Simulation summary

r2SCAN with HSE06 band edges run on AlInP2 (P-4m2), Ta_Al center (remark: a charge may not be stable) finished: lowest stable charge = -1 e